Formula, Symmetry, Theory, "Absorption cross section per particle volume (C_abs/V) for a small sphere immersed in water, 400 to 700 nm [μm²/μm³]", "Absorption cross section per particle volume (C_abs/V) for a small sphere immersed in water, 700 to 1350 nm [μm²/μm³]"
BaCa2Ag3, P4/mmm, r²SCAN, 28, 11